DFT results

Formula	Case	Method	Remark	Result
cubic-derived (Fm-3m) ZrO₂ (100) film with 4 layers of metal ions and vacuum on both sides	bare	r2SCAN on r2SCAN+rVV10 geometries	not checked against measurements; the film left that phase as it relaxed, and what it became depends on the search	surface excess energy per unit area relative to the parent crystal, averaged over both sides 1.149 J/m^2; ΔE vs. bulk monoclinic (P21/c) 630.3 meV per cation; absolute difference in E_vac between the top and bottom surfaces 0.00 eV
slab model of the orthorhombic Pca21 HfO₂ (101) surface (free-standing, 8 cation layers)	polar axis c, with 1 × (O replaced by NH) on each face per 36 Å² cell	one-shot HSE06 on r2SCAN+rVV10 orbitals and geometries	not checked against measurements; includes the effect of the field from its faces' net charge; it may have no barrier to the lower form; only metastable	area-normalized excess energy ΔE/2A (average of both faces, relative to the crystal and free NH₃ and H₂O at 0 K) 2.317 J/m^2; ΔE vs. bulk m-phase (P21/c) and free NH₃ and H₂O at 0 K 729.9 meV per cation; total-energy change per substitution of NH for O on the bare film, with uptake of NH₃ and release of H₂O (negative when energetically favoured) 0.878 eV